First-principles data

Ba2NiTeO6 (R-3m, no. 166) / r2SCAN+U shifted to the HSE06 gap / refractive index perpendicular to the c axis at 589 nm 1.98 / refractive index n_c at 589 nm 2.01
AlOF (P21/c) / r2SCAN shifted to the HSE06 gap / refractive index at 589 nm for light polarized at 15° to a 1.51 / b-axis refractive index at 589 nm 1.52 / index of refraction at 589 nm for light polarized 29° from the c-axis 1.53